First-principles data

Task: estimate the RPBE result for Sc substituting for Al at the Σ5 (210)[001] symmetric tilt grain boundary in L12 Al3Sc (one antisite atom per 1.12 nm²) (remark: not checked against measurements).
Answer: ΔE_seg for the lowest-energy segregation site, bulk Al3Sc substitutional reference (negative = attractive) -0.52 eV